Simulation summary

* monoclinic Ag₃GaO₈Pd₃ (space group C2/m): DFT-r2SCAN mean Bader basin volume (Ag) 22.4 Å³, mean Bader basin volume (Pd) 12.1 Å³, mean Bader basin volume (Ga) 7.4 Å³, mean Bader basin volume (O) 11.9 Å³
* orthorhombic CuNiO₄Pd (space group Imma): r2SCAN+U calculated band gap 0.08 eV
* monoclinic C₁₄H₁₁NO₄ (space group C2/c): r2SCAN+rVV10 formation energy -0.30 eV per atom
* monoclinic Ag₂Hg₂I₃ (space group C2/m): r2SCAN+rVV10 interband ε2 (0.5 eV) 0.06, interband ε2 (0.75 eV) 0.30, interband ε2 (1 eV) 2.2, interband ε2 (1.25 eV) 2.7, interband ε2 (1.5 eV) 1.6, interband ε2 (2 eV) 2.4
* monoclinic Ag₂Ba₆O (space group P2₁/c): DFT-r2SCAN elastic constant (C46) -1.4 GPa
* monoclinic C₁₀H₈Cl₂I₂N₂Pt (space group C2/c): r2SCAN+rVV10 calculated band gap 2.59 eV
* cubic Mn₂NbV (space group Fm-3m): DFT-r2SCAN formation energy -0.05 eV per atom
* rhombohedral Al₈Ge₃Sr₁₄ (space group R-3): DFT-r2SCAN mean Bader charge (Sr) 1.26 e, mean Bader charge (Al) -1.28 e, mean Bader charge (Ge) -2.47 e